{"compound": "C7H12O4", "space_group": "P-1", "method": "HSE06", "calculated smallest direct gap [eV]": 5.65, "calculated band gap including spin-orbit coupling [eV]": 5.58}
{"compound": "Ti₂CSe", "space_group": "R3m", "method": "r2SCAN", "CIELAB lightness L*": 70, "CIELAB a* (+ red, − green)": 5, "color parameter b*": -1, "CIELAB chroma": 5}
{"compound": "C14H14MnN2O5S2", "space_group": "C2/c", "method": "r2SCAN+rVV10", "T_CW [K]": 0.18}
{"compound": "Y2C2F", "space_group": "C2/c", "method": "r2SCAN", "absorption cross section per unit volume of a small sphere in water from 400 to 700 nm [μm²/μm³]": 22, "absorption cross section per unit volume of a small sphere in water from 700 to 1350 nm [μm²/μm³]": 9.9}
{"compound": "ScZrAl intermetallic", "space_group": "I4mm", "method": "r2SCAN", "density of states at the Fermi level [per eV per atom]": 0.69}
{"compound": "cobalt rhodium oxide (Co₅RhO₈)", "space_group": "R-3m", "method": "r2SCAN+U", "volume per atom [A^3/atom]": 9.8}
{"compound": "silver copper plutonium oxide (AgCuPuO₅)", "space_group": "C2/c", "method": "r2SCAN+U", "number of electrons in occupied 5f states per Pu atom": 4.8, "normalized first moment of the occupied Pu 5f projected density of states about the VBM [eV]": -2.49, "number of electrons in occupied 2p states per O atom": 4.6, "normalized first moment of the occupied O 2p projected density of states about the VBM [eV]": -3.35}
{"compound": "Pd2CuAu2", "space_group": "C2/m", "method": "r2SCAN", "volume per atom [A^3/atom]": 15.3}